Simulation summary

| compound | space group | system | method | remark | Fermi-contact hyperfine coupling a for silicon-29 [MHz] | anisotropic part b of the silicon-29 hyperfine interaction (where A∥ = a + 2b) [MHz] |
|---|---|---|---|---|---|---|
| 4H-SiC | P63mc | F on C's site next to P on Si's site, 4H polytype, charge +1, spin 1/2, on the hexagonal site of Si and the quasi-cubic site of C, about C1 symmetry, nucleus: Si with 4 C at 1.88 to 1.89 Å, 2.94 Å from the atom with the most spin | HSE06 | the isotropic part lacks core polarization | -37.3 | -2.44 |
| Si | - | Vac_{Si}–Se_{Si}, charge +1, spin 1/2, about Cs symmetry, nucleus: Si with 4 Si at 2.36 Å, 3.81 Å from the atom with the most spin | PBEsol on HSE06 geometries | the isotropic part lacks core polarization | -18.0 | -4.19 |
| beta-Si3N4 | P63/m | O on N's site, charge -2, spin 1/2, on the N site with 3 Si at a mean 1.74 Å, about C1 symmetry, nucleus: Si with 1 O at 1.68 Å and 3 N at 1.79 to 1.83 Å, 2.92 Å from the atom with the most spin | r2SCAN on HSE06 geometries | this charge is never the stable one; the isotropic part lacks core polarization | -317 | -18.2 |
| quartz (SiO₂) | P3₂21, no. 154 | Zn_{Si} center, charge -1, spin 1/2, about C2 symmetry, nucleus: Si with 4 O at 1.58 to 1.63 Å, 1.58 Å from the atom with the most spin, mean of 2 alike | DD-PBE0 on HSE06 geometries | the isotropic part lacks core polarization | 12.6 | -0.71 |